| crystal | system | theory | smallest distance between an carbon atom and any iridium atom [Å] | net Bader charge of the C solute atom [e] | grain boundary expansion relative to the clean boundary, measured along the boundary normal [Å] |
|---|---|---|---|---|---|
| C at the Σ5 (310)[001] symmetric tilt grain boundary in fcc Ir | interstitial, 4.28 solute atoms per nm² | r2SCAN | 1.94 | -0.61 | 0.18 |